Al2NP (P1) by optB88-vdW => computed bandgap 0.3 eV
(110)-oriented Mg₂Pd₃Zn surface (P4/mmm), 4.2 Å thick by hybrid DFT (HSE06) => computed bandgap 0.0 eV
AgIn₅ (Cmmm) by DFT-LDA => computed bandgap 0.0 eV
SnCd₂HgS₄ (I4̄) by hybrid DFT (HSE06) => computed bandgap 1.6 eV